{"compound": "Ge (Fd-3m) with Ti on 0.781% of the Ge sites (3.4×10²⁰ cm⁻³)", "system": "periodic array of neutral dopants, at the undoped r2SCAN lattice, no spin-orbit coupling, conduction band edge taken at L", "method": "TASK on r²SCAN geometries", "remark": "not checked against measurements", "calculated mean energy of the in-gap dopant band (VBM = 0) [eV]": 0.81, "calculated low-energy edge of the impurity band in the forbidden gap, measured from the VB top [eV]": 0.74, "calculated upper edge of the in-gap impurity band relative to the VBM [eV]": 0.84, "in-gap impurity band filling [%]": 0.0, "proportion of the impurity-induced gap states residing on titanium [%]": 77, "weight of the in-gap impurity band on the neighbors of Ti [%]": 4}
{"compound": "Si3Ge in the P-4m2 structure with 2.08% substitution of Si by Mg (7.5×10²⁰ cm⁻³)", "system": "chemically ordered alloy, supercell of neutral dopants, mm2 dopant site with 2 Si and 2 Ge nearest neighbors, lattice constants from undoped r2SCAN, SOC not included", "method": "r2SCAN meta-GGA", "remark": "not checked against measurements; its carriers are neither clearly free nor bound; the valence band edge is ill-defined", "calculated mean energy of the in-gap dopant band (VBM = 0) [eV]": 0.09, "calculated low-energy edge of the impurity band in the forbidden gap, measured from the VB top [eV]": -0.07, "calculated upper edge of the in-gap impurity band relative to the VBM [eV]": 0.27, "in-gap impurity band filling [%]": 24, "proportion of the impurity-induced gap states residing on magnesium [%]": 4, "weight of the in-gap impurity band on the neighbors of Mg [%]": 31}
{"compound": "InGaZnO4 in the R3m structure with 11.1% As occupancy of the Zn positions (dopant density 1.4×10²¹ cm⁻³)", "system": "crystal with Ga and Zn in separate layers, ordered array of neutral dopants, lattice fixed at undoped r2SCAN, site symmetry 1, no SOC", "method": "TASK on r²SCAN geometries", "remark": "not checked against measurements; another form is close in energy, and other methods may prefer it", "calculated mean energy of the in-gap dopant band (VBM = 0) [eV]": 0.84, "calculated low-energy edge of the impurity band in the forbidden gap, measured from the VB top [eV]": 0.67, "calculated upper edge of the in-gap impurity band relative to the VBM [eV]": 0.89, "in-gap impurity band filling [%]": 100, "proportion of the impurity-induced gap states residing on arsenic [%]": 19, "weight of the in-gap impurity band on the neighbors of As [%]": 62}